First-principles data

* Mn2CaSb2 (P42mc, No. 105): r2SCANh V/N 26.9 Å³ per atom
* AuGaCl5 (C222), no spin: r2SCAN+D4 ΔH_f -0.85 eV atom⁻¹